Calculated properties

When orthorhombic Fe$_{2}$Co$_{3}$Ni (Cmmm, orthorhombic) is calculated with r2SCAN, the elastic constant (C11) is 366 GPa, the elastic constant (C12) is 73.3 GPa, the elastic constant (C13) is 172 GPa, the elastic constant (C22) is 361 GPa, the elastic constant (C23) is 164 GPa and the elastic constant (C33) is 271 GPa. When ScCo6Si6 (P6/mmm) is calculated with r2SCAN, the mean Bader basin volume (Sc) is 9.7 Å³, the mean Bader basin volume (Co) is 11.3 Å³ and the mean Bader basin volume (Si) is 12.4 Å³. When AgGaSn3 (C2/m) is calculated with r2SCAN, the volume is 26 Å³/atom. When rhombohedral NiPdF$_{2}$ (R-3m, rhombohedral) is calculated with r2SCAN+U+rVV10, the colour CIELAB (L*) is 71, the colour CIELAB (a*) is 2, the colour CIELAB (b*) is 11 and the colour CIELAB (C*) is 12. When tetragonal Ta$_{5}$Nb$_{4}$Ir (P4/mmm, tetragonal) is calculated with r2SCAN, the unscreened plasma energy of free electrons is 6.07 eV, the least unscreened plasma energy over polarisations is 4.37 eV, the lowest plasmon is 21.92 eV, the plasmonic quality −ε1/ε2 at 633 nm is 0.55, the sunlight absorbed by an opaque piece is 32 % and the daylight through a 10 nm film is 26 %. When Ga17Al12 (I-43m) is calculated with r2SCAN, the field gradient Vzz (Al) is -0.76 ×10²¹ V/m², the field gradient's asymmetry (Al) is 0.44, the quadrupole coupling size (Al) is 2.69 MHz and the highest NQR line (Al) is 0.780 MHz. When Ba2Zn4GaAl3 (P-4m2) is calculated with r2SCAN, the absorption of a small sphere in water (400 to 700 nm) is 16 μm²/μm³ and the absorption of a small sphere in water (700 to 1350 nm) is 6.9 μm²/μm³. When tetragonal CsRb$_{2}$HgH$_{5}$ (I4/mcm, tetragonal) is calculated with HSE06, the theoretical least direct gap is 3.92 eV, the theoretical band gap with spin-orbit coupling is 3.84 eV and the theoretical least direct gap with spin-orbit coupling is 3.84 eV. We ran r2SCAN+rVV10 on orthorhombic RbAgSe$_{4}$ (P2$_{1}$2$_{1}$2$_{1}$, orthorhombic) and found that its energy above hull is 0.0 meV/atom, its cohesive energy is 2.92 eV/atom and its density is 4.99 g/cm³. When tetragonal AgMg$_{4}$(AsO$_{4}$)$_{3}$ (I-42d, tetragonal) is calculated with r2SCAN, the mean Bader basin volume (Ag) is 16.8 Å³, the mean Bader basin volume (Mg) is 4.8 Å³, the mean Bader basin volume (As) is 7.5 Å³ and the mean Bader basin volume (O) is 14.0 Å³. When monoclinic Pd$_{8}$Sn$_{2}$Bi (C2/m, monoclinic) is calculated with r2SCAN, the mean Bader charge (Pd) is -0.28 e, the mean Bader charge (Sn) is 0.83 e and the mean Bader charge (Bi) is 0.57 e. We ran r2SCAN on CsHgPO4 (Pnma) and found that its electrons per atom (filled shells, Cs 5p) is 6.0, its band centre from the valence band top (filled shells, Cs 5p) is -6.19 eV, its electrons per atom (filled shells, Hg 5d) is 9.8, its band centre from the valence band top (filled shells, Hg 5d) is -5.08 eV, its electrons per atom (filled shells, P 3p) is 1.1 and its band centre from the valence band top (filled shells, P 3p) is -4.67 eV. We ran r2SCAN on cubic iron distannide (FeSn$_{2}$) (Fm-3m, cubic) and found that its nearest neighbours (Fe–Sn) is 2.77 Å. When FeScO3 (Pnma) is calculated with r2SCAN+U, the mean Bader basin volume (Fe) is 7.3 Å³, the mean Bader basin volume (Sc) is 8.5 Å³ and the mean Bader basin volume (O) is 11.9 Å³. When orthorhombic Y$_{2}$NiRuZn (Imm2, orthorhombic) is calculated with r2SCAN, the reflectance (450 nm) is 56 %, the reflectance (550 nm) is 50 %, the reflectance (633 nm) is 50 % and the reflectance (650 nm) is 51 %. When monoclinic ZnVO(SeO$_{3}$)$_{2}$ (P2$_{1}$/c, monoclinic) is calculated with r2SCAN+U, the mean spins with what they induce (V) is 1 μB.